Simulation summary

r2SCAN predicts that an O atom (of a hydroxyl; neighbours Ga at 1.85 Å (which has 4 O), Ga at 1.99 Å (5 O); H at 0.982 Å; 0.98 Å from the defect) at interstitial H (charge +1; as a hydroxyl; nearest metals Ga at 2.3 Å, Zn at 2.5 Å, Zn at 2.6 Å, Ga at 2.6 Å and Zn at 2.8 Å) in a-InGaZnO₄ model prepared by cooling at 270 K/ps (remark: such values missed their lab check; a learned potential made the glass; includes a lasting rearrangement of the glass) has a nuclear quadrupole coupling constant C_Q of ¹⁷O of 6.32 MHz and a quadrupole asymmetry parameter η of 0.54.
HSE06 gives the Sc(Si) defect in diamond cubic Si (space group Fd3̄m) (μ_tot(q = +1) = 0 μB, μ_tot(q = 0) = 1 μB, q = 0 in a metastable atomic configuration) (remark: it has rearranged away from the named sites) a (+/0) defect level above the top of the valence band of 0.41 eV and a (+/0) defect level below the bottom of the conduction band of 0.73 eV.
B3LYP-D4/C-PCM gives the third intermediate in the aqueous cleavage of the Si-N bond of Si(NH2)3-N(CH3)SiH3 (a cluster model of SiCN) by acid hydrolysis with H3O⁺ (3 further explicit waters, etchant at 1 mol/L, associative path; at this point: adduct) a Si–N distance to the leaving group of 1.741 angstrom, a new-bond length d(Si–O) of 1.654 angstrom and a ∠(new ligand–central atom–leaving group) of 116 deg.
transition-state theory with Eckart tunneling on ωB97M-V//ωB97X-D3(BJ) predicts that the bimolecular gas-phase abstraction step CH₃ + Al(C₂H₅)₃ → CH₄ + Al(C₂H₄)(C₂H₅)₂ has a common logarithm of the limiting high-pressure reaction probability per collision at 100 °C of -9.2, a common logarithm of the limiting high-pressure reaction probability per collision at 200 °C of -8.3, a common logarithm of the limiting high-pressure reaction probability per collision at 300 °C of -7.5 and a common logarithm of the limiting high-pressure reaction probability per collision at 400 °C of -7.0.
PBEsol on HSE06 geometries gives the P(Si)-F(C) associate in 4H-SiC (4H polytype, charge +1, spin 1/2, on the hexagonal site of Si and the quasi-cubic site of C, about C1 symmetry, nucleus: Si with 3 C at 1.86 to 1.88 Å, with the most spin) a local spin population from Voronoi analysis of 0.338 electrons.
r2SCAN predicts that the Σ89 (994)[1-10] symmetric tilt grain boundary in bcc Ta (remark: not checked against measurements; may depend on the cell's size) has a W_sep (to plain, relaxed crystal faces) of 4.34 J m-2.
B2GP-PLYP-D3(BJ)//ωB97X-D3(BJ) predicts that the gas-phase dissociative ionization e⁻ + Sn(tBu)(NMe2) → Sn(tBu) + NMe2⁺ + 2 e⁻ (remark: not checked against measurements; a ground state's spin is unsure; the ion is taken intact, though it has a lower isomer) has a thermodynamic threshold (T = 0 K) of 11.53 eV.
ωB97X-D3(BJ) predicts that the gas-phase addition MoO2F2 + SiH4 → Mo(SiH3O)(OH)F2 has a distance in the product between the formerly bonded H and Si atoms of 4.73 angstrom, a Mayer bond index for the cleaved H-Si bond in the product of 0.00, a H–O internuclear separation for the product's new bond of 0.97 angstrom, a BO_Mayer(H–O) of the new bond in the product of 0.94, a Si–O internuclear separation for the product's new bond of 1.66 angstrom and a BO_Mayer(Si–O) of the new bond in the product of 1.01.
harmonic transition-state theory on r²SCAN+rVV10//rev-vdW-DF2 gives loss of one H atom from adsorbed PH₃ to the surface, forming PH₂* and H*, on Si-terminated CoSi₂(111) (remark: the same calculation in rev-vdW-DF2 missed its lab check on barriers) a log10 of the forward rate constant in s⁻¹ at 200 °C of 4.1, a log10 of the forward rate constant in s⁻¹ at 300 °C of 5.7, a log10 of the forward rate constant in s⁻¹ at 400 °C of 6.8, a 300 °C reverse rate constant per site at unit coverages, log10(k/s⁻¹) of 2.8 and a reactive sticking coefficient at 300 °C (log10) of 0.0.
scalar-relativistic r²SCAN predicts that the isolated neutral Te–Ir diatomic system (best candidate found for the electronic ground state) has an energy of the next electron configuration found above the lowest at 0.4 Å separation of 0.34 eV, an energy of the next electron configuration found above the lowest at 0.5 Å separation of 0.75 eV, an energy of the next electron configuration found above the lowest at 0.6 Å separation of 0.45 eV, an energy of the next electron configuration found above the lowest at 0.7 Å separation of 0.75 eV, an energy of the next electron configuration found above the lowest at 1.2 Å separation of 0.03 eV and an energy of the next electron configuration found above the lowest at 1.3 Å separation of 0.89 eV.
PBEsol + defect scattering theory predicts that O substituting for Al in an off-center position in RhAl (space group Pm3̄m) (remark: not checked against measurements; may not be converged with the cell's size) has a dρ_0/dc (c → 0) of 35.1 μΩ cm per at.%.
r²SCAN+rVV10 gives a surface Ti atom (bonded to 8 Si, and to C of the adsorbate; level with the adsorbate-free surface's top heavy atom) beside reacted octafluorocyclobutane (split into F (on Ti), C4F5 (on Ti) and 2 × F (on Si and Ti)) on clean C54 TiSi₂(001) surface (surface coverage 0.64 nm⁻²) (remark: the thin slab distorts; the surface is metastable, as it has a lower form; other products may be lower) a smallest bonded Ti–Si distance of 2.60 angstrom, a maximum Ti–Si bond length of 2.84 angstrom and a bond length between surface Ti and adsorbate C of 2.15 angstrom.
r2SCAN predicts that the symmetric Σ21 (42̄1) [112̄] tilt boundary in FCC Au has a largest cavity radius, center to nearest nucleus of 2.36 angstrom.
r²SCAN+rVV10 predicts that an isolated TiO₂(101) slab of 6 cation layers cleaved from bulk anatase (I41/amd) (adsorbate-free (2 × 1) surface unit cell) (remark: not checked against measurements) has a specific surface energy (mean of both faces) of 0.9 J m-2 and a magnitude of the vacuum-level offset between the two faces of 0.01 eV.
B2GP-PLYP-D3(BJ)//ωB97X-D3(BJ) gives the gas-phase dissociative electron attachment e⁻ + InMe(SiMe3) → InMe + SiMe3⁻ (remark: not checked against measurements) a thermodynamic threshold (T = 0 K) of 0.31 eV.
rev-vdW-DF2 predicts that CCHCHCHC adsorbed on Ni(111) (remark: this method missed its lab check) has a formation energy referenced to gas-phase CH₄ and H₂ of 5.11 eV.